{"compound": "intermetallic Nb₂W₃Mo₄ (112̄0)", "space_group": "P3̄m1, no. 164", "system": "8.9 Å thin film", "method": "vdW-DF3-opt2", "work function [eV]": 4.79}
{"compound": "Sc₅As₄S", "space_group": "I4/m, no. 87", "system": "antimony replacing arsenic, sublattice concentration 1/16", "method": "PBEsol", "density of states within about 0.4 eV of the Fermi level [states/eV per atom]": 0.247}
{"compound": "Y2IrGa", "space_group": "P4/mmm", "system": "neutral N interstitial, 32-atom cell", "method": "r2SCAN", "density of states within about 0.4 eV of the Fermi level [states/eV per atom]": 0.453}
{"compound": "Cr3N2", "system": "(0001) film, about 7 Å thick", "method": "BLYP", "work function [eV]": 5.34}
{"compound": "Sr2PtZn7", "space_group": "P-4m2", "system": "neutral Xe interstitial, 30-atom cell", "method": "r2SCAN+SOC", "density of states within about 0.4 eV of the Fermi level [states/eV per atom]": 0.421}
{"compound": "iron silicide FeSi", "space_group": "Pm3̄m, no. 221", "system": "germanium replacing silicon, sublattice concentration 1/16", "method": "r2SCAN", "lattice constant a [Å]": 2.736, "mean distance from the doped site to its 8 nearest neighbours [Å]": 2.392, "change in volume per atom [%]": 0.959}
{"compound": "YRh2Sn", "space_group": "P63/mmc", "system": "(10-10) surface, 3.8 Å film", "method": "r2SCAN+D3(BJ)", "density of states within about 0.2 eV of the Fermi level [states/eV per atom]": 0.747}
{"compound": "In₂SbTe", "space_group": "P4/mmm, no. 123", "method": "BEEF-vdW", "density of states within about 0.4 eV of the Fermi level [states/eV per atom]": 0.400}
{"compound": "cesium tungsten bromide Cs₂WBr₆", "space_group": "Fm3̄m, no. 225", "system": "(111) surface, 12.2 Å thin film", "method": "rVV10", "density of states within about 0.2 eV of the Fermi level [states/eV per atom]": 1.407}
{"compound": "intermetallic Au₄Ag₃CdIn", "space_group": "Cm, no. 8", "method": "r2SCAN", "density of states within about 0.4 eV of the Fermi level [states/eV per atom]": 0.289, "shear modulus (Hill average) [GPa]": 21.71, "Young's modulus (Hill average) [GPa]": 61.26, "Poisson's ratio (Hill average)": 0.411, "longitudinal speed of sound in a polycrystal [km/s]": 3.240, "transverse speed of sound in a polycrystal [km/s]": 1.260}
{"compound": "ZrTiSe2Te2", "space_group": "Pm", "system": "sheet, 1 layer", "method": "HSE06+D3(BJ)", "remark": "doubtful", "density of states within about 0.2 eV of the Fermi level [states/eV per atom]": 0.110}
{"compound": "PtBr₂I₂", "space_group": "C2/m, no. 12", "system": "tellurium replacing bromine, sublattice concentration 1/10", "method": "PET-OMat-S+D3(BJ) (machine-learned potential)", "substitution energy [eV]": 1.32}
{"compound": "FeNb2O6", "space_group": "C2/m", "method": "r2SCAN+rVV10", "energy of formation [eV/atom]": -2.57}
{"compound": "silver copper fluoride AgCuF₆", "space_group": "P312, no. 149", "method": "HSE06", "calculated widest gap near the Fermi level [eV]": 2.269, "calculated gap between filled and empty levels [eV]": 2.269, "largest spin moment on one atom [μB]": 1.252}
{"compound": "tantalum oxide Ta₂O₅", "space_group": "Cmmm, no. 65", "system": "fluorine replacing oxygen (site 2 of 3), doped with 10% fluorine", "method": "PBEsol", "lattice constant a [Å]": 3.849, "lattice constant b [Å]": 12.98, "lattice constant c [Å]": 3.901, "mean distance from the doped site to its 2 nearest neighbours [Å]": 1.951, "change in volume per atom [%]": 0.870}
{"compound": "RhSeI", "space_group": "P2₁/m, no. 11", "system": "free-standing 2D crystal, 2 ML", "method": "rev-vdW-DF2", "electron affinity [eV]": 4.47}
{"compound": "scandium zinc indium oxide ScZn₃InO₆", "space_group": "R3m, no. 160", "system": "neutral zinc vacancy (site 3 of 3), 33-atom supercell", "method": "DD-RSH-CAM", "remark": "doubtful: a hybrid seldom loses a moment, so this one has probably kept a false state from its start", "calculated widest gap near the Fermi level [eV]": 0.589, "calculated gap between filled and empty levels [eV]": 0.016, "net spin moment of the cell [μB]": 0.000, "largest spin moment on one atom [μB]": 0.821}
{"compound": "Hf2Zr2C3O", "space_group": "R-3m", "system": "N substituting for O, 1 in 4", "method": "vdW-DF2", "remark": "doubtful: it includes the strain energy of another functional's geometry", "substitution energy [eV]": 1.64}
{"compound": "calcium titanium antimonide CaTiSb₂", "space_group": "R3m, no. 160", "system": "(112̄0) surface, 8.1 Å thin film", "method": "PBEsol", "surface energy [J/m2]": 0.81}
{"compound": "intermetallic Zr₂CrZn", "space_group": "P4/mmm, no. 123", "system": "nickel replacing chromium, sublattice concentration 1/8", "method": "r2SCAN", "lattice constant a [Å]": 3.281, "lattice constant c [Å]": 6.805, "change in volume per atom [%]": 3.353}
{"compound": "lithium niobium oxide Li₃NbO₄", "space_group": "I4/mmm, no. 139", "system": "(100) surface, 8.2 Å thin film", "method": "optB88-vdW", "electron affinity [eV]": 3.58}
{"compound": "fluorite-type PtIn₂", "method": "HSE03", "density of states within about 0.4 eV of the Fermi level [states/eV per atom]": 0.378}
{"compound": "intermetallic Rh₄Cu (110)", "space_group": "I4/m, no. 87", "system": "12.6 Å thin film", "method": "HSE06", "calculated band gap [eV]": 0.00}
{"compound": "intermetallic TaNb₄Ga₃", "space_group": "I4/mcm, no. 140", "method": "PBEsol", "volume [Å³/atom]": 16.5}
{"compound": "intermetallic MgInSnBi (110)", "space_group": "P4mm, no. 99", "system": "9.7 Å thin film", "method": "MGGAC", "calculated band gap [eV]": 0.00}
{"compound": "antifluorite Mg₂C (110)", "system": "11.5 Å thin film", "method": "HISS", "ionization energy [eV]": 4.40}
{"compound": "La₂Nb₂O₅S₂", "space_group": "I4/mmm, no. 139", "system": "nitrogen replacing oxygen (4-fold site), doped with 10% nitrogen", "method": "PBEsol", "density of states within about 0.4 eV of the Fermi level [states/eV per atom]": 0.314}
{"compound": "Ta5Pt", "space_group": "C2/m", "system": "(100) surface, 19.3 Å film", "method": "PBEsol", "calculated band gap [eV]": 0.00}
{"compound": "laurionite-type SrHOI (110)", "system": "9.2 Å thin film", "method": "HISS", "ionization energy [eV]": 6.80}
{"compound": "Pt (110)", "space_group": "I4/mmm, no. 139", "system": "16.6 Å thin film", "method": "r2SCAN", "density of states within about 0.2 eV of the Fermi level [states/eV per atom]": 1.161}
{"compound": "ScAsSe", "space_group": "Pnma, no. 62", "method": "HSE06", "lattice constant a [Å]": 6.929, "lattice constant b [Å]": 3.705, "lattice constant c [Å]": 9.146, "density [g/cm³]": 5.626, "mean distance to the nearest neighbour [Å]": 2.684, "shortest distance between two atoms [Å]": 2.489}
{"compound": "SbAlTe₃", "space_group": "P2₁/m, no. 11", "method": "r2SCAN", "shortest distance between two atoms [Å]": 2.544}